At the r2SCAN level, nickel incorporated on the aluminum sublattice in wurtzite AlN (P63mc) (charge state -2, 1 unpaired electron) shows a distance between Ni and its 2 nearest N neighbours of 2.00 Å, a Ni–N bond-stretching force constant (2 nearest N neighbours) of 5.3 eV/Å², a separation between nickel and its 3rd closest neighbouring nitrogen atom of 2.03 Å, a Ni–N stretching force constant for the 3rd nearest N atom of 5.5 eV/Å², a Ni–N distance (4th nearest N atom) of 2.31 Å and a spring constant along the line from nickel to the 4th closest nitrogen atom of 0.6 eV/Å².